Calculated properties

(0 0 1)-oriented orthorhombic SrZn surface (space group Pnma), t_film = 12.4 Å; r2SCAN+D3(BJ)-ATM; work function Φ: 2.72 eV